DFT results

SnAg$_{3}$, (0001) thin film, roughly 7 Å in thickness, outermost Sn sites occupied by In; LDA; work function Φ: 4.76 eV
ScY$_{2}$N$_{3}$ [Immm, #71], (010) facet, t$_{film}$ = 9.5 Å; HSE06; calculated E$_{g}$ (direct): 1.162 eV
Zn$_{4}$Ru [I4/m, #87], (110) facet, t$_{film}$ = 4.4 Å; HSE06 (remark: doubtful: it includes the strain energy of another functional's geometry); surface energy σ: 1.06 J/m²
HfTa3C2 [P-3m1], Ti substituting for Hf, 1 in 6; r2SCAN+SOC; density of states within about 0.4 eV of the Fermi energy: 0.479 states/eV per atom
chalcopyrite SnMgSb$_{2}$, Ca$_{Mg}$, 1 in every 10 substituted; r2SCAN; unit-cell edge length a: 6.613 Å; lattice constant c: 12.91 Å; average distance from the dopant site to its 4 nearest neighbors: 3.045 Å; ΔV/V (per-atom volumes): 1.457 %
Sn$_{3}$TiS$_{6}$Se$_{2}$ [P$\bar{3}$m1, #164], Va$_{S}^{0}$ (site 1 of 3), 36-site supercell, all Δμ = 0 relative to the elemental phases; r2SCAN+D3(BJ) (remark: doubtful: it includes the strain energy of another functional's geometry); defect formation energy: 1.83 eV
CuLa$_{2}$SbS$_{5}$ [Ima2, #46], P$_{Sb}$, 1 in every 4 substituted; HSE06; substitutional energy: 0.28 eV
ZnLiNaO$_{2}$ [C2/m, #12]; HISS; calculated VBM–CBM gap: 4.27 eV
GaAg$_{2}$BO$_{4}$ [I$\bar{4}$, #82]; r2SCAN+rVV10 (remark: doubtful); hole eff. mass (directional harmonic avg.): 3.034 m_e
ZnCdS$_{2}$ [P$\bar{4}$m2, #115], S$_{i}^{0}$, 32-site supercell, all Δμ = 0 relative to the elemental phases; r2SCAN; defect formation energy: 1.72 eV
La3Bi2Se, (10-10) film, about 12 Å thick (on the ordered crystal's own axes), with As for the outermost Bi; r2SCAN; density of states within about 0.2 eV of the Fermi energy: 0.749 states/eV per atom
Ti7Ni3 [P63mc]; EAM (force field); min. optical phonon freq. at Γ (imag. as negative): 65.67 cm⁻¹